First-principles data

r2SCAN+rVV10 predicts that the reaction N2H4 → NHNH2* + H* (dissociative adsorption) on bare m-WO₃(001) (surface supercell of 1.08 nm²) has a ΔE_ZPE of adsorption, prior to reaction of 0.12 eV. r2SCAN on r2SCAN+rVV10 geometries predicts that 2H-MoS₂:Zr (P63/mmc, [Zr] = 7.7×10²⁰ cm⁻³, 4.17% of Mo sites) (neutral dopants periodically arranged in the layered bulk, cell fixed to the undoped r2SCAN+rVV10 one, spin-orbit interaction omitted) (remark: not checked against measurements; its carriers just fill a band of the ordered array, and might be free in a random alloy) has an Ev(doped) − Ev(undoped) for the lowest sublevel of the split edge of -0.694 eV, a weight of the lowest split VBM level in the spectral function of 10 %, a doping-induced shift of the second-lowest sublevel of the split valence band edge of 0.119 eV and a spectral weight of the second-lowest sublevel of the split valence band edge of 88 %. DD-PBE0 on HSE06 geometries gives a vacant Al site complexed with Be on the Al site in wurtzite AlN (P6₃mc) (charge -1, spin 3/2, about Cs symmetry, nucleus: Al with 4 N at 1.87 to 1.91 Å, 3.67 Å from the atom with the most spin, mean of 2 alike) (remark: a state with opposed spins is lower; the ground state is unsure) an aluminum-27 nuclear quadrupole coupling eQV_zz/h of 4.45 MHz and a spin-up minus spin-down electron count in the atom's Voronoi cell of 0.001 electrons. DFT (r2SCAN) gives Zr on the Hf site complexed with Nb on the Hf site in monoclinic HfO₂ (P2₁/c) (charge +1, atom: Nb with 7 O at 1.92 to 2.25 Å, part of the defect) a Nb Bader charge q (ground state) of 2.83 e.